Relaxed structures from a DFT study of interstitial F at the As core of the 30° Shockley partial in GaAs (F-43m)

They can include metastable forms and reference structures, such as a clean host or a free molecule. Learned potentials proposed many of the starting structures, and made any amorphous part.

The defect in the dipole's cell (As288FGa288, charge -2, net moment 1 μB), relaxed in r2SCAN:
577
Lattice="21.4436 -19.6645 0.9696 20.3312 19.6645 -0.8532 0 0 16.0337" pbc="T T T"
As 12.496 9.408 -0.356
Ga 28.73 10.223 -0.289
As 17.198 6.128 -0.183
As 24.154 6.118 -0.152
Ga 26.46 6.934 -0.205
As 19.492 9.391 -0.161
As 26.432 9.383 -0.209
Ga 14.83 10.214 -0.231
Ga 21.808 10.204 -0.155
As 14.855 12.676 -0.203
Ga 17.259 3.672 -0.117
Ga 24.217 3.667 -0.1
Ga 19.515 6.937 -0.15
As 21.809 12.658 -0.117
Ga 17.187 13.485 -0.129
Ga 24.121 13.477 -0.143
As 24.141 15.928 -0.062
Ga 15.171 0.39 0.025
As 17.246 15.941 -0.042
Ga 19.576 16.774 -0.014
Ga 26.857 -2.86 0.237
Ga 12.98 -2.902 0.261
As 29.297 -6.93 0.408
As 31.645 -3.58 0.397
Ga 10.737 -6.303 0.453
Ga 31.626 -6.063 0.499
As 10.758 -3.901 0.471
As 8.399 -7.013 0.594
Ga 6.111 -2.902 0.74
Ga 34.004 -2.804 0.863
As 6.131 -0.444 0.98
Ga 3.903 0.429 1.012
As 41.195 -0.426 1.103
Ga 38.919 0.413 1.163
As 4.229 2.876 1.234
As 34.173 -0.363 1.284
Ga 6.606 3.656 1.328
As 6.647 6.127 1.404
Ga 34.494 3.749 1.509
As 34.531 6.19 1.537
Ga 8.989 6.927 1.573
Ga 11.33 10.254 1.622
As 11.428 2.786 1.694
As 32.194 2.993 1.677
As 13.69 6.121 1.723
Ga 29.913 6.986 1.668
As 29.901 9.419 1.685
Ga 13.739 3.657 1.798
As 27.624 6.127 1.79
Ga 16.015 6.938 1.805
As 16.001 9.397 1.786
As 22.966 9.385 1.844
Ga 18.325 10.208 1.84
Ga 25.276 10.199 1.805
As 25.271 12.646 1.838
As 9.586 -0.664 1.889
As 18.442 2.853 1.907
As 25.38 2.851 1.91
Ga 20.747 3.667 1.918
Ga 27.678 3.674 1.85
As 20.684 6.12 1.861
Ga 22.995 6.934 1.853
As 18.338 12.664 1.877
Ga 20.658 13.481 1.897
As 23.21 -0.424 2.045
As 30.044 -0.407 1.955
Ga 11.792 0.355 2.04
Ga 18.594 0.401 2.039
Ga 25.511 0.398 2.008
As 20.699 15.936 1.98
Ga 23.014 16.768 1.965
As 16.316 -0.425 2.055
As 18.73 -16.788 2.214
Ga 21.046 -15.959 2.188
As 21.038 -3.689 2.184
Ga 16.417 -2.877 2.191
Ga 23.35 -2.876 2.19
As 21.111 -13.502 2.26
Ga 16.504 -12.669 2.313
Ga 23.434 -12.687 2.279
As 16.505 -10.22 2.331
As 23.454 -10.229 2.299
Ga 18.814 -9.407 2.291
As 18.788 -6.955 2.267
As 25.768 -6.957 2.316
Ga 14.17 -6.167 2.324
Ga 21.1 -6.142 2.256
As 14.135 -3.719 2.262
As 28.051 -3.677 2.287
Ga 30.372 -2.82 2.323
Ga 11.894 -9.474 2.442
Ga 25.779 -9.415 2.354
As 11.892 -7.05 2.447
Ga 28.094 -6.133 2.384
Ga 9.59 -3.055 2.445
Ga 32.175 0.653 2.378
As 30.452 -10.257 2.493
As 32.794 -6.932 2.539
Ga 7.247 -6.203 2.619
As 7.262 -3.769 2.682
Ga 35.136 -6.149 2.76
As 35.191 -3.691 2.847
Ga 37.548 -2.889 2.944
Ga 7.504 0.341 2.894
As 2.768 -0.432 2.985
Ga 0.51 0.418 3.04
As 37.796 -0.436 3.161
Ga 35.514 0.367 3.256
As 7.815 2.787 3.316
As 35.621 2.857 3.465
Ga 10.189 3.564 3.637
As 10.169 6.061 3.599
Ga 33.383 6.995 3.565
Ga 31.087 3.847 3.692
As 31.055 6.26 3.68
Ga 12.492 6.926 3.701
As 12.496 9.404 3.651
Ga 28.744 10.209 3.709
As 14.942 2.847 3.84
As 28.843 2.86 3.843
As 17.195 6.125 3.824
Ga 26.466 6.943 3.8
As 19.492 9.39 3.845
As 26.437 9.389 3.797
Ga 14.827 10.218 3.778
As 14.848 12.682 3.809
As 21.915 2.848 3.935
Ga 17.253 3.67 3.888
Ga 24.216 3.665 3.91
As 24.16 6.118 3.855
Ga 19.513 6.936 3.858
Ga 21.809 10.205 3.852
As 21.816 12.659 3.887
Ga 17.181 13.487 3.886
Ga 24.13 13.479 3.857
As 24.17 15.929 3.927
Ga 15.136 0.396 4.032
Ga 22.047 0.396 4.042
Ga 28.911 0.38 3.979
As 17.235 15.943 3.98
Ga 19.566 16.773 4.003
As 12.872 -0.445 4.098
As 19.752 -0.419 4.061
As 26.625 -0.423 4.056
As 22.184 -16.786 4.185
Ga 17.584 -15.964 4.239
Ga 24.523 -15.962 4.21
As 17.571 -3.689 4.209
As 24.528 -3.694 4.222
Ga 12.961 -2.899 4.25
Ga 19.871 -2.871 4.18
As 17.645 -13.505 4.304
As 24.591 -13.504 4.285
Ga 19.958 -12.687 4.275
As 19.969 -10.229 4.296
Ga 15.35 -9.408 4.348
Ga 22.287 -9.416 4.3
As 15.325 -6.962 4.332
As 22.266 -6.96 4.274
Ga 17.627 -6.14 4.274
Ga 24.586 -6.148 4.303
Ga 26.845 -2.867 4.255
Ga 26.933 -12.708 4.367
As 13.05 -10.236 4.442
As 26.957 -10.238 4.369
As 29.299 -6.934 4.414
Ga 10.726 -6.224 4.443
As 31.66 -3.583 4.402
Ga 29.289 -9.411 4.471
Ga 31.63 -6.067 4.505
As 10.71 -3.801 4.454
As 8.412 -7.023 4.586
Ga 6.149 -2.894 4.715
Ga 34.042 -2.845 4.859
As 6.255 -0.44 4.851
Ga 32.256 0.648 4.863
Ga 3.997 0.402 4.956
As 41.168 -0.428 5.162
Ga 38.879 0.411 5.223
As 4.251 2.857 5.224
As 34.379 -0.431 5.282
Ga 6.63 3.617 5.324
As 6.659 6.099 5.399
Ga 34.514 3.754 5.49
As 34.539 6.194 5.548
As 32.231 2.974 5.641
Ga 8.996 6.913 5.568
Ga 11.329 10.25 5.628
As 9.448 -0.605 5.66
As 11.418 2.782 5.708
As 13.687 6.119 5.731
Ga 29.907 7.008 5.712
As 29.895 9.441 5.714
Ga 13.724 3.653 5.806
Ga 27.671 3.683 5.83
As 27.621 6.137 5.8
Ga 16.011 6.937 5.812
As 16.002 9.397 5.792
Ga 18.328 10.207 5.847
Ga 25.275 10.2 5.812
As 25.273 12.645 5.842
As 30.241 -0.352 5.948
As 18.432 2.853 5.916
As 25.375 2.853 5.921
Ga 20.741 3.665 5.928
As 20.682 6.118 5.869
Ga 22.994 6.932 5.859
As 22.965 9.383 5.851
As 18.347 12.663 5.882
Ga 20.668 13.483 5.901
Ga 18.572 0.401 6.049
Ga 25.477 0.4 6.047
As 20.723 15.939 5.98
Ga 23.046 16.77 5.956
As 16.281 -0.418 6.068
As 23.188 -0.425 6.074
Ga 11.61 0.326 6.058
As 18.724 -16.789 6.23
Ga 21.045 -15.964 6.204
As 21.035 -3.689 6.202
Ga 16.395 -2.87 6.202
Ga 23.345 -2.876 6.205
As 21.112 -13.506 6.273
Ga 16.509 -12.664 6.322
Ga 23.438 -12.692 6.293
As 16.505 -10.215 6.347
As 23.458 -10.232 6.309
Ga 18.814 -9.404 6.305
As 18.786 -6.953 6.285
As 25.779 -6.957 6.321
Ga 14.155 -6.146 6.337
Ga 21.097 -6.142 6.27
As 14.106 -3.698 6.273
As 28.074 -3.66 6.29
Ga 30.4 -2.785 6.321
Ga 25.787 -9.421 6.36
Ga 28.105 -6.123 6.389
Ga 9.545 -2.883 6.441
As 30.454 -10.268 6.496
Ga 11.88 -9.43 6.455
As 11.863 -6.994 6.454
As 32.791 -6.935 6.549
Ga 7.253 -6.214 6.604
As 7.276 -3.794 6.655
Ga 35.131 -6.15 6.78
As 35.178 -3.69 6.883
Ga 7.581 0.313 6.868
Ga 37.53 -2.881 6.966
As 2.903 -0.435 6.982
Ga 0.612 0.409 7.042
As 37.708 -0.421 7.216
Ga 35.415 0.444 7.341
As 7.812 2.77 7.333
As 35.606 2.902 7.485
Ga 10.168 3.579 7.637
As 10.168 6.071 7.607
Ga 33.376 6.998 7.572
Ga 31.088 3.729 7.678
As 31.074 6.18 7.679
Ga 12.492 6.928 7.708
As 12.499 9.406 7.659
Ga 28.731 10.244 7.726
As 28.815 2.884 7.841
As 17.191 6.125 7.832
Ga 26.461 6.942 7.812
As 26.434 9.393 7.807
Ga 14.832 10.214 7.786
As 14.859 12.675 7.814
Ga 28.997 0.44 7.913
As 21.911 2.848 7.945
As 14.925 2.852 7.851
Ga 17.24 3.668 7.898
Ga 24.215 3.669 7.92
As 24.154 6.121 7.866
Ga 19.51 6.933 7.866
As 19.49 9.388 7.854
Ga 21.807 10.201 7.86
As 21.813 12.654 7.895
Ga 17.192 13.485 7.889
Ga 24.127 13.471 7.864
As 24.159 15.918 7.937
As 26.697 -0.411 8.033
Ga 15.083 0.401 8.046
As 17.259 15.941 7.977
Ga 19.593 16.771 8.006
As 12.802 -0.433 8.091
As 19.718 -0.419 8.08
Ga 22.017 0.396 8.062
As 22.213 -16.792 8.189
Ga 24.555 -15.982 8.211
As 17.551 -3.684 8.221
As 24.54 -3.689 8.226
Ga 19.854 -2.87 8.191
Ga 17.588 -15.96 8.254
As 17.646 -13.502 8.313
As 24.607 -13.519 8.292
Ga 19.96 -12.686 8.284
As 19.974 -10.229 8.303
Ga 22.292 -9.415 8.307
As 15.307 -6.952 8.344
As 22.274 -6.958 8.28
Ga 17.613 -6.136 8.285
Ga 24.594 -6.145 8.306
Ga 12.924 -2.879 8.269
Ga 26.858 -2.86 8.254
Ga 26.95 -12.725 8.368
As 26.963 -10.25 8.373
Ga 15.338 -9.401 8.358
As 29.297 -6.938 8.421
As 31.644 -3.585 8.413
As 13.032 -10.219 8.451
Ga 29.291 -9.415 8.473
Ga 10.695 -6.161 8.457
Ga 31.625 -6.068 8.513
As 10.653 -3.73 8.454
As 8.392 -6.989 8.606
Ga 6.14 -2.942 8.66
As 6.401 -0.535 8.811
Ga 34.002 -2.808 8.881
Ga 4.123 0.383 9.014
As 41.224 -0.431 9.14
Ga 38.94 0.411 9.191
As 4.276 2.847 9.243
As 34.166 -0.366 9.301
Ga 6.642 3.613 9.326
As 6.669 6.099 9.414
Ga 34.494 3.748 9.526
As 34.533 6.189 9.554
Ga 9.002 6.927 9.577
Ga 11.334 10.256 9.635
As 11.382 2.799 9.723
As 32.194 2.994 9.693
As 13.682 6.119 9.741
Ga 29.912 7.005 9.687
As 29.893 9.443 9.707
As 9.209 -0.557 9.776
Ga 13.704 3.648 9.819
As 27.625 6.137 9.807
Ga 16.009 6.934 9.822
As 16.003 9.397 9.803
Ga 25.271 10.197 9.822
As 18.421 2.852 9.924
As 25.382 2.854 9.927
Ga 20.734 3.662 9.935
Ga 27.68 3.681 9.867
As 20.677 6.116 9.878
Ga 22.989 6.93 9.871
As 22.961 9.381 9.861
Ga 18.328 10.209 9.856
As 25.261 12.642 9.856
As 18.348 12.667 9.894
Ga 20.672 13.486 9.912
As 30.043 -0.409 9.97
Ga 11.502 0.335 10.023
Ga 25.515 0.401 10.025
As 20.732 15.943 9.997
Ga 23.06 16.772 9.978
As 16.219 -0.412 10.092
As 23.215 -0.424 10.062
Ga 18.528 0.4 10.066
As 18.743 -16.79 10.232
Ga 21.061 -15.966 10.204
As 21.04 -3.689 10.202
Ga 16.369 -2.863 10.214
Ga 23.351 -2.875 10.207
As 21.119 -13.508 10.276
Ga 16.505 -12.667 10.33
Ga 23.444 -12.694 10.292
As 16.506 -10.218 10.347
As 23.459 -10.235 10.313
Ga 18.815 -9.406 10.308
As 18.79 -6.954 10.285
As 25.773 -6.965 10.327
Ga 21.101 -6.142 10.273
As 14.073 -3.681 10.291
As 28.053 -3.681 10.301
Ga 30.373 -2.822 10.338
Ga 25.786 -9.424 10.36
Ga 14.136 -6.13 10.35
Ga 28.096 -6.138 10.397
Ga 32.171 0.653 10.393
As 30.456 -10.257 10.504
Ga 11.865 -9.392 10.465
As 11.831 -6.941 10.474
Ga 9.468 -2.867 10.461
As 32.797 -6.931 10.554
Ga 7.23 -6.199 10.635
As 7.216 -3.773 10.681
Ga 35.139 -6.148 10.776
As 35.195 -3.69 10.863
Ga 37.554 -2.891 10.959
As 2.904 -0.427 10.987
Ga 0.606 0.412 11.045
As 37.792 -0.438 11.173
Ga 35.511 0.365 11.267
As 7.835 2.932 11.401
As 35.625 2.853 11.478
Ga 8.136 0.52 11.605
As 10.192 6.125 11.623
Ga 33.379 7.006 11.568
Ga 10.198 3.653 11.674
Ga 31.087 3.849 11.706
As 31.054 6.264 11.694
Ga 12.512 6.957 11.721
As 12.509 9.427 11.669
Ga 28.739 10.229 11.735
As 17.186 6.119 11.843
Ga 26.466 6.947 11.818
As 26.435 9.396 11.816
Ga 14.838 10.231 11.795
As 14.857 12.692 11.825
As 14.909 2.849 11.863
As 21.913 2.848 11.948
As 28.844 2.861 11.858
Ga 17.232 3.661 11.908
Ga 24.215 3.666 11.925
As 24.16 6.12 11.872
Ga 19.507 6.932 11.875
As 19.491 9.389 11.863
Ga 21.809 10.207 11.87
As 21.82 12.663 11.907
Ga 17.19 13.493 11.901
Ga 24.136 13.484 11.88
Ga 22.041 0.396 12.05
Ga 28.913 0.381 11.994
As 17.247 15.948 11.994
As 24.183 15.941 11.964
Ga 19.581 16.777 12.014
As 12.648 -0.421 12.138
As 19.742 -0.421 12.06
As 26.629 -0.424 12.07
Ga 14.981 0.393 12.069
As 22.213 -16.788 12.199
Ga 24.553 -15.971 12.215
As 17.56 -3.687 12.212
As 24.533 -3.697 12.234
Ga 19.862 -2.872 12.19
Ga 17.589 -15.966 12.252
As 17.649 -13.508 12.315
As 24.606 -13.51 12.296
Ga 19.962 -12.689 12.286
As 19.974 -10.232 12.308
Ga 22.291 -9.418 12.311
As 15.318 -6.956 12.335
As 22.271 -6.962 12.286
Ga 24.591 -6.152 12.314
Ga 17.622 -6.138 12.284
Ga 12.895 -2.857 12.293
Ga 26.849 -2.868 12.269
Ga 26.943 -12.704 12.365
As 13.043 -10.221 12.433
As 26.962 -10.235 12.378
Ga 15.347 -9.402 12.357
As 29.302 -6.934 12.429
As 31.66 -3.582 12.418
Ga 29.294 -9.409 12.483
Ga 10.66 -6.105 12.493
Ga 31.632 -6.066 12.52
As 10.593 -3.635 12.513
As 8.384 -6.995 12.621
Ga 6.173 -2.902 12.745
Ga 34.042 -2.845 12.873
F 9.522 0.537 12.876
Ga 32.253 0.649 12.876
As 6.355 -0.441 12.971
Ga 4.077 0.435 12.999
As 41.185 -0.422 13.142
Ga 38.891 0.412 13.218
As 34.375 -0.431 13.294
As 4.27 2.89 13.253
Ga 6.623 3.721 13.37
As 6.653 6.172 13.433
Ga 34.515 3.753 13.497
As 34.54 6.192 13.547
Ga 9.002 6.943 13.593
Ga 11.335 10.263 13.648
As 32.231 2.974 13.653
Ga 29.907 7.004 13.726
As 29.894 9.438 13.728
As 11.411 2.838 13.751
Ga 13.731 3.661 13.848
Ga 27.671 3.681 13.845
As 13.69 6.127 13.755
As 27.62 6.135 13.816
Ga 16.014 6.941 13.833
As 16.004 9.4 13.81
Ga 25.273 10.197 13.833
As 18.431 2.851 13.927
As 25.376 2.852 13.935
Ga 20.741 3.663 13.941
As 20.681 6.117 13.885
Ga 22.993 6.931 13.875
As 22.963 9.383 13.87
Ga 18.329 10.209 13.865
As 25.263 12.644 13.872
As 18.348 12.665 13.9
Ga 20.668 13.487 13.919
As 16.269 -0.422 14.042
As 30.241 -0.351 13.965
Ga 18.564 0.399 14.039
As 20.72 15.942 14.001
Ga 23.039 16.781 13.983
As 23.191 -0.428 14.078
Ga 25.48 0.398 14.058
As 18.73 -16.788 14.242
Ga 21.052 -15.963 14.212
As 21.037 -3.691 14.208
Ga 16.389 -2.872 14.204
Ga 23.347 -2.878 14.215
Ga 11.458 0.401 14.175
As 21.115 -13.506 14.284
Ga 16.511 -12.666 14.331
Ga 23.441 -12.689 14.299
As 23.46 -10.23 14.321
Ga 18.817 -9.407 14.313
As 18.789 -6.955 14.289
As 25.78 -6.955 14.336
Ga 14.155 -6.153 14.343
Ga 21.1 -6.144 14.28
As 14.099 -3.705 14.269
As 28.075 -3.66 14.307
Ga 30.401 -2.784 14.337
As 16.508 -10.218 14.351
Ga 11.879 -9.437 14.446
Ga 25.788 -9.417 14.371
As 11.861 -7 14.431
Ga 28.107 -6.122 14.405
As 30.457 -10.245 14.519
As 32.794 -6.926 14.567
Ga 7.236 -6.208 14.653
As 7.226 -3.774 14.741
Ga 9.518 -2.972 14.664
Ga 35.135 -6.144 14.796
As 35.178 -3.685 14.897
Ga 37.531 -2.876 14.976
As 2.864 -0.416 14.967
Ga 0.583 0.417 15.031
Ga 7.316 0.382 15.09
As 37.709 -0.416 15.213
Ga 35.415 0.447 15.348
As 9.492 -0.614 15.418
As 7.762 2.823 15.367
As 35.604 2.906 15.496
As 10.157 6.082 15.638
Ga 33.381 6.982 15.574
Ga 10.152 3.593 15.674
Ga 31.088 3.723 15.692
As 31.076 6.172 15.691
Ga 12.49 6.93 15.73
Ga 28.996 0.437 15.93
As 14.954 2.843 15.871
As 28.814 2.881 15.857
As 26.694 -0.413 16.049
As 21.914 2.847 15.958
As 12.919 -0.453 16.075
As 19.731 -0.422 16.069
Ga 22.027 0.393 16.065
As 22.2 -16.785 16.206
Ga 24.535 -15.959 16.228
As 17.562 -3.692 16.217
As 24.538 -3.689 16.241
Ga 19.863 -2.873 16.197
Ga 17.586 -15.958 16.265
As 17.644 -13.5 16.326
As 24.598 -13.5 16.308
Ga 19.959 -12.684 16.295
As 19.973 -10.228 16.317
Ga 22.291 -9.414 16.321
As 15.32 -6.968 16.342
As 22.272 -6.958 16.294
Ga 17.622 -6.143 16.291
Ga 24.593 -6.145 16.322
Ga 26.932 -12.685 16.396
As 13.041 -10.241 16.439
As 26.956 -10.222 16.398
Ga 15.345 -9.416 16.365
Ga 29.29 -9.404 16.497
